DFT results

compound, symmetry, system, theory, remark, result
VCoNiSi6, "I4mm, #107", "(100) surface plane, film thickness 3.6 Å", DFT (PBE), -, density of states within about 0.2 eV of the Fermi energy 0.500 states/eV per atom
Mn3Sn, "P63/mmc, #194", "(0001) surface plane, film thickness 8.5 Å", DFT (PBE), -, electron work function 4.39 eV
SrCH2O3Cl, "C2/m, #12", -, DFT (PBEsol), doubtful, orientationally averaged effective hole mass (harmonic average) 5.091 m_0
CuGaSTe, "R3m, #160", "neutral native S interstitial (S_i), 28-atom simulation cell, with respect to the elemental phases", SevenNet-0 (machine-learned potential), -, formation energy E_f 0.79 eV
scheelite ThGeO4, -, "(001) surface plane, film thickness 5.7 Å", DFT (r2SCAN), -, IP 6.89 eV
Sn3SiS8, C2/m, -, PBE+D3(BJ), -, effective mass of electrons 0.41 m_0
KH2OBr2Cl, "Pc, #7", -, DFT (PBEsol), doubtful, orientationally averaged effective hole mass (harmonic average) 4.149 m_0
Ti2Zn5Rh, "I4/mmm, #139", -, DFT (PBEsol), doubtful: the cell and its end members may not have kept one structure, enthalpy of mixing ΔH_mix from the Pm-3m end members TiRh3 and TiZn3 18.69 meV/atom